Calculated properties

Compound & Symmetry & Method & Volume per atom [Å³/atom] \\
\hline
PdAu$_{3}$Zn$_{4}$ & P4/mmm & PET-OMAD-S (machine-learned potential) & 14.9 \\
In$_{2}$NSb & R3m & r2SCAN meta-GGA & 22.4 \\